Simulation summary

Formula & Space group & Case & Functional & Result \\
\hline
BaMgS2O8 & R-3 & - & PET-MAD-S 1.6+D3(BJ) (machine-learned potential) & lowest q = 0 optical phonon frequency ν$_{opt}$ (minus sign if imaginary) 102.2 1/cm; Tr(κ$_{L}$)/3 at room temperature 2.842 W m-1 K-1; κ$_{ph}$(300 K) perpendicular to the c axis 3.295 W m-1 K-1; c-axis lattice thermal conductivity at room temperature 1.937 W m-1 K-1; Tr(κ$_{L}$)/3 at room temperature with zero isotopic mass variance 2.856 W m-1 K-1 \\
N & C2/c & P = 4 GPa & rVV10 & lowest q = 0 optical phonon frequency ν$_{opt}$ (minus sign if imaginary) 103.8 1/cm \\
YScIn$_{2}$N$_{4}$ & C2/m & +2.4% (001) biaxial strain & DFT-PBEsol & lowest q = 0 optical phonon frequency ν$_{opt}$ (minus sign if imaginary) 94.12 1/cm; average high-frequency dielectric constant 9.251; polarization-averaged long-wavelength refractive index 3.042 \\
GaScIn$_{2}$N$_{4}$ & Cm & +2% (100) biaxial strain & DFT-HSE06 & lowest q = 0 optical phonon frequency ν$_{opt}$ (minus sign if imaginary) 36.43 1/cm \\